Computed values

According to HSE06+D3(BJ), monoclinic Ge$_3$HfS$_2$Se$_6$ (space group No. 6) has a calculated VBM–CBM gap of 0.00 eV.